Calculated properties

Within r²SCAN, the (10-11) surface of Co₂AgSn₄ (R-3m) (10.7 Å film) is found to have a mean nearest-neighbour (NN) spacing of 2.584 angstrom, a slab thickness between the outermost nuclei of 9.426 angstrom and a separation of the closest pair of atoms of 2.507 angstrom.
A neutral Ga vacancy (site 1 of 6) in Ga6P3As2Sb (Pmm2) (24-atom cell) was studied in PBEsol (remark: doubtful), where its net spin magnetisation per cell equals 0.238 Bohr magnetons and its maximum local spin moment equals 0.039 Bohr magnetons.
The (010) surface of TiPtSi₂ (Pmn2₁) (5.6 Å film) was studied in BEEF-vdW, where its electronic DOS in a window of about ±0.2 eV centered on the Fermi energy equals 0.719 states/eV per atom.
Within HISS, the (100) surface of Ti₄Mo (I4/m) (3.6 Å film) (remark: doubtful: it includes the strain energy of another functional's geometry) is found to have a surface formation energy of 2.5 J m-2.
A substitutional Ni impurity at the Ir site in IrAg₂CuAl₄ (P3m1) (1 in 4) was studied in HSE06, where its electronic DOS in a window of about ±0.4 eV centered on the Fermi energy equals 0.196 states/eV per atom.
SrCa₃Ge₂ (Pmc2₁) was studied in PBEsol, where its B_0 equals 36 GPa.
Within r2SCAN+SOC, the (110) surface of PuIn (P4/mmm) (8.8 Å film) (remark: doubtful: differences from other cells or methods may come from unequal k-meshes, smearings or other settings) is found to have an electronic DOS in a window of about ±0.2 eV centered on the Fermi energy of 1.658 states/eV per atom, a maximum local spin moment of 5.451 Bohr magnetons and a maximum on-site orbital magnetic moment (absolute value) of 1.594 Bohr magnetons.
Within HSE06, GaGe₂Sb (I-42d) is found to have an average volume per atom of 26 Å³ per atom.
RhCo2Ni (I4/mmm) was studied in r²SCAN, where its magnetic moment equals 1.4 Bohr magnetons per atom.
Within PBEsol, a substitutional Se impurity at the Sb site in In₂Al₂As₃Sb (P3m1) (1 in 4) (remark: doubtful) is found to have a substitution energy E_sub of -0.4 eV.
Within EV93, a neutral Sn vacancy in Sc₅Ga₂Sn (Fmmm) (32-atom cell) is found to have an electronic DOS in a window of about ±0.4 eV centered on the Fermi energy of 1.132 states/eV per atom.
Within OFR2, Zr₄C₃P (R-3m) (remark: doubtful: it includes the strain energy of another functional's geometry) is found to have an E_f of -1.1 eV atom⁻¹.